* intermetallic Zr8Co2NiPt (P422): MS-PBEl formation energy -0.4 eV atom⁻¹
* intermetallic MnRhPtGa (F-43m): PET-OMat-S (machine-learned potential) formation energy -0.5 eV atom⁻¹
* SrZnSi (strontium zinc silicide) (P6_3/mmc): PBEsol formation energy -0.5 eV atom⁻¹
* intermetallic VPdAl2 (P4/mmm): r2SCAN+SOC formation energy -0.5 eV atom⁻¹
* intermetallic BaPtGaSn2 (Imm2): PBEsol formation energy -0.7 eV atom⁻¹
* FeB-type HfSi: PBEsol formation energy -0.9 eV atom⁻¹ [experiment: formation enthalpy -0.73719 eV/atom]
* Na2YScS4 (P2/m): MACE-MPA-0 (machine-learned potential) formation energy -1.8 eV atom⁻¹
* Hf3TaS6TeSe (Cm): r2SCAN+D3(BJ) formation energy -1.5 eV atom⁻¹
* HfTiMo2Si4 (hafnium titanium molybdenum silicide) (Pm): r2SCAN formation energy -0.5 eV atom⁻¹
* intermetallic RhCu2Ag2 (C2/m): r2SCAN formation energy 0.2 eV atom⁻¹
* Mg2CdO3 (Immm): RPA@r2SCAN formation energy -2.4 eV atom⁻¹
* Zn6S3Se2Te (P-4m2): BEEF-vdW formation energy -0.7 eV atom⁻¹